Computed values

With HSE06 ΔSCF on r2SCAN+rVV10 geometries, we obtain for a surface P atom (bonded to 3 In, and to O of the adsorbate; 0.2 Å below the adsorbate-free surface's top heavy atom; one of 2 alike) beside intact adsorbed RuO4 on clean InP(110) slab (coverage 0.68 × 10¹⁴ cm⁻²) (remark: its lab check passed, but had no case like this; partly dissociated, with a bond stretched by over 18%; at best metastable, as a reacted form is lower) a P 2p3/2 core ionization energy (relative to the vacuum level of the surface with no adsorbate, calibrated using one experimental peak) of 134.70 eV and an EB(P 2p3/2) − EB(substrate P 2p3/2) of 1.36 eV.